HSE06-D3(BJ)//r2SCAN+rVV10 run on α-cristobalite SiO2(101) with 4.9 single silanols per nm², reaction O-AlMe2* + MeNH2 → O-AlMe(NHMe)* + CH4 (co-reactant's ligand exchange; following O-H* + AlMe3 → O-AlMe2* + CH4; the grafted Al is bonded to one O and one OH of the surface), 1.63 nm² cell finished: calculated gap of the thin slab with its surface states (before the step) = 5.93 eV, highest occupied level of the slab (before the step, relative to vacuum) = -7.30 eV, lowest unoccupied level of the slab (before the step, relative to vacuum) = -1.37 eV